Calculations on tetragonal LaInGe2 (space group P4/mmm, tetragonal) with DFT (r2SCAN) yield a ρλ along the worst axis of 11.6 ×10⁻¹⁶ Ω m².
Calculations on orthorhombic Ba2Pd (space group Pnma, orthorhombic) with DFT (r2SCAN) yield a mean imaginary part of the interband dielectric function from 800 to 2500 nm of 27.
With DFT (r2SCAN), we obtain for monoclinic CsCu3Zn2V2O10Cl (space group C2, monoclinic) an effective mass of electrons of 4.10 m_0.
Calculations on monoclinic LaIrAuSn2 (space group P21/m, monoclinic) with DFT (r2SCAN) yield a lightness in the CIE L*a*b* color space of 74, a CIELAB red-green coordinate a* of 0.00, a yellowness (b*) of 5 and a chroma in the CIE L*a*b* colour space of 5.
With DFT (r2SCAN), we obtain for rhombohedral Mg2AgZn16 (space group R3m, rhombohedral) an electronic DOS at the Fermi energy of 0.26 per eV per atom.
Calculations on orthorhombic Rb4Cu2BiAs (space group Amm2, orthorhombic) with r2SCAN+rVV10 yield an electron DOS mass m_de of 0.28 m_0, a N_C (300 K) of 3.8e+18 cm⁻³, an energy separation between the two lowest conduction bands of 0.36 eV, a hole effective mass of 1.2 m_0, a hole DOS effective mass of 3.3 m_0 and an effective density of states at the valence band edge at 300 K of 1.5e+20 cm⁻³.
Calculations on monoclinic NiTi2Te4 (space group C2/m, monoclinic) with DFT (r2SCAN) yield an average on-site plus induced spin moment μ_s per Ni of 0.73 μ_B and an average on-site plus induced spin moment μ_s per Ti of 0.40 μ_B.
With DFT (r2SCAN), we obtain for tetragonal CaGdAlO4 (space group I4mm, tetragonal) a valence-band hole effective mass within the ab plane of 0.87 m_0.
With r2SCAN+rVV10, we obtain for monoclinic Ba4GeSI2 (space group P2/m, monoclinic) a lightness in the CIE L*a*b* color space of 54, a CIELAB red-green coordinate a* of -2, a yellowness (b*) of 4 and a chroma in the CIE L*a*b* colour space of 4.
Calculations on orthorhombic MgAu6Zn5 (space group Cmmm, orthorhombic) with DFT (r2SCAN) yield a DOS at the Fermi level (SOC included) of 0.23 per eV per atom.
With DFT (r2SCAN), we obtain for tetragonal SrFeRuAs2 (space group I-4m2, tetragonal) a zz component of the Sr electric-field-gradient tensor in its principal axis system of -3.14 ×10²¹ V/m², a η of the EFG at Sr of 0.02, an unsigned quadrupole coupling constant (QCC) of Sr of 23.1 MHz, a highest Sr NQR frequency of 3.86 MHz, a zz component of the Fe electric-field-gradient tensor in its principal axis system of 1.73 ×10²¹ V/m² and a η of the EFG at Fe of 0.01.
With DFT (r2SCAN), we obtain for orthorhombic Mn3Pd7Cu2 (space group Fmmm, orthorhombic) a mean Bader atomic volume of manganese of 10.8 Å3, a mean Bader atomic volume of palladium of 16.6 Å3 and a mean Bader atomic volume of copper of 12.0 Å3.
With DFT (r2SCAN), we obtain for rhombohedral Rb10Au4Se (space group R-3m, rhombohedral) a mean Bader atomic volume of rubidium of 36.3 Å3, a mean Bader atomic volume of gold of 65.4 Å3 and a mean Bader atomic volume of selenium of 57.8 Å3.
Calculations on tetragonal Li2CaSiO4 (space group I-42m, tetragonal) with DFT (r2SCAN) yield a zz component of the Li electric-field-gradient tensor in its principal axis system of 0.29 ×10²¹ V/m², a η of the EFG at Li of 0.00, an unsigned quadrupole coupling constant (QCC) of Li of 0.281 MHz, a highest Li NQR frequency of 0.140 MHz, a zz component of the Ca electric-field-gradient tensor in its principal axis system of 1.13 ×10²¹ V/m² and a η of the EFG at Ca of 0.00.
With DFT (r2SCAN), we obtain for rhombohedral La2Th5O13 (space group R3m, rhombohedral) a valence-band hole effective mass within the ab plane of 2.6 m_0.
With r2SCAN+U, we obtain for Ag2ZnCoF6 (space group P21/c) a bulk-to-shear modulus ratio of 3.94, a longitudinal sound velocity of 4.70 km s⁻¹, a v_t of 2.05 km s⁻¹, an average acoustic velocity of 2.31 km s⁻¹, a T_Debye of 296 K and a κ_min of 0.91 W/(m·K).
Calculations on PuCl4F (space group I4/m) with r2SCAN+rVV10 yield a mean atomic volume of 26.7 Å³ per atom.
Calculations on TlSc2PuO8 (space group Cmmm) with DFT (r2SCAN) yield an energy above hull (E_hull) of 80 meV per atom, a cohesive energy of the solid of 5.60 eV per atom, a mass per unit volume of 7.06 g/cm3 and an E_form (SOC) of -2.636 eV per atom.
Calculations on orthorhombic VAlGe (space group Fdd2, orthorhombic) with DFT (r2SCAN) yield an electronic DOS at the Fermi energy of 0.29 per eV per atom.
Calculations on monoclinic Cu3Mg3(AsO4)4 (space group P21/c, monoclinic) with hybrid DFT (HSE06) yield a computed electronic band gap of 3.68 eV.
Calculations on orthorhombic Ra2Cd(PO4)(P2O7) (space group Imm2, orthorhombic) with DFT (r2SCAN) yield a magnetization M of 0.06 μB per atom.
With DFT (r2SCAN), we obtain for monoclinic Y3Ru2Ga4 (space group C2/m, monoclinic) an absorption cross section per unit volume of a small sphere in water from 400 to 700 nm of 19 μm²/μm³ and an absorption cross section per unit volume of a small sphere in water from 700 to 1350 nm of 5.3 μm²/μm³.
With r2SCAN+rVV10, we obtain for monoclinic HgGeSe (space group P21/m, monoclinic) a ρλ along the worst axis of 92.8 ×10⁻¹⁶ Ω m².
With DFT (r2SCAN), we obtain for orthorhombic ordered GaAl2O5 (space group Pnnm, orthorhombic) a slope of E_g versus pressure of 23.1 meV/GPa, a computed band gap volume deformation potential of -3.77 eV, a computed derivative of the smallest direct gap with respect to ln V of -3.84 eV and a bulk modulus −V(∂P/∂V) of 163 GPa.